Calculated properties

Task: estimate the r2SCAN meta-GGA result for Ti₄Pt₂B₉ (P3m1, #156).
Answer: density 7.95 g/cm³, energy above competing phases 74 meV/atom, cohesive energy 6.60 eV/atom and states at Fermi level 0.10 per eV per atom

Q: What does r2SCAN+rVV10 give for PbLu₂Se₄ (Pnma, #62)?
A: The net moment is 0.00 μB per atom.

Task: estimate the r2SCAN meta-GGA result for MgVOsIr (Pmma, #51).
Answer: shear modulus 119 GPa and Young's modulus 301 GPa

Task: estimate the r2SCAN meta-GGA result for the (001) surface of YZrRh2 (Amm2).
Answer: surface energy 1.25 J/m²

Task: estimate the r2SCAN meta-GGA result for the beta-YF₃ (010) surface.
Answer: surface energy 0.65 J/m²

Task: estimate the r2SCAN meta-GGA result for the (121) surface of Pd8AuAl (P4/m) (remark: on (121), nearest to Al and Pd).
Answer: barrier to splitting gaseous H2O in r2SCAN 0.01 eV, barrier to splitting adsorbed H2O in r2SCAN 0.52 eV, transition-state energy for splitting H2O in r2SCAN 0.01 eV and energy of H2O's fragments side by side in r2SCAN -0.84 eV

Task: estimate the r2SCAN+rVV10 result for WTeSe (P6̄m2, #187).
Answer: volume 23.1 Å³ per atom

Task: estimate the r2SCAN meta-GGA result for Ir₆Sn₅B₂ (P6̄2m, #189).
Answer: density 13.67 g/cm³, energy above competing phases -2 meV/atom, cohesive energy 5.76 eV/atom and states at Fermi level 0.19 per eV per atom

Task: estimate the r2SCAN meta-GGA result for a dilute O impurity in Sc₂TaC₃ (P3̄m1, #164).
Answer: heat of solution of O on C's site -7.89 eV, heat of solution of O on C's site at saturation -1.40 eV and change of volume by one atom of O on C's site -3.6 Å³

Q: What does r2SCAN meta-GGA give for TiB₂O₅ (P2₁/c, #14)?
A: The bulk modulus is 204 GPa.

Q: What does r2SCAN meta-GGA give for NiRh₂Bi₆ (P2₁/c, #14)?
A: The density is 11.40 g/cm³, the energy above competing phases is 25 meV/atom, the cohesive energy is 3.38 eV/atom and the states at Fermi level is 0.35 per eV per atom.

Q: What does r2SCAN meta-GGA give for Heᵢ in KU₂S₂F₄ (I4/mmm, #139)?
A: The binding energy of one added He atom is -0.32 eV, the volume that one added He atom takes up is 4.6 Å³ and the change of the cell's net moment with one He atom added is -30.12 μB.

Task: estimate the r2SCAN meta-GGA result for Nd₈BiO₄(AsO₄)₇ (P1, #1).
Answer: energy of formation -2.48 eV per atom

Task: estimate the r2SCAN meta-GGA result for CaAlCrO₄ (P1̄, #2).
Answer: net moment 0.00 μB per atom

Q: What does the study of doping limits (r2SCAN+rVV10, against HSE06's band edges) give for In3Se3S (P-3m1)?
A: The p-type doping limit above the valence-band top is 0.49 eV.

Q: What does r2SCAN+U give for Ba₂AgWO₆ (I4/m, #87) (remark: the crystal is unstable)?
A: The energy to give off O2 is -0.29 eV per molecule.

Task: estimate the HSE06 hybrid DFT result for Cs₂Ca₂SbAs (Pmma, #51).
Answer: theoretical least direct gap 2.27 eV and theoretical band gap with spin-orbit coupling 2.07 eV

Task: estimate the RPBE result for the Ti₅Nb₄Pt₆B₁₈ (0001) surface (R3̄m, #166).
Answer: adsorption energy of O by RPBE 1.26 eV

Q: What does r2SCAN+rVV10 give for Li₂C₆(CO₃) (P3̄c1, #165)?
A: The energy of formation is -0.85 eV per atom.

Task: estimate the r2SCAN meta-GGA result for NaNb₄O₅Cl (P4/mmm, #123).
Answer: shear modulus 63 GPa and Young's modulus 161 GPa

Q: What does r2SCAN+D4 give for Ra₄Hg₄As (P3̄m1, #164)?
A: The density is 7.90 g/cm³, the energy above competing phases is 103 meV/atom and the states at Fermi level is 0.95 per eV per atom.

Q: What does r2SCAN meta-GGA give for MnGa₃O₆ (P1̄, #2)?
A: The theoretical band gap is 1.22 eV.

Task: estimate the RPBE result for the B19 WIr (001) surface (Pmma, #51).
Answer: adsorption energy of whole H2O in RPBE -0.13 eV

Task: estimate the r2SCAN+rVV10 result for Na₂Li₆Ir₆As₇ (P6̄, #174) (face: (0 0 1)).
Answer: mean surface energy of the equilibrium shape 1.04 J/m², flatness of the equilibrium shape 1.17, elongation of the equilibrium shape 1, sphericity of the equilibrium shape 0.96, formation energy of a 5 nm particle -0.320 eV per atom and share of the equilibrium shape on {0001} 3 %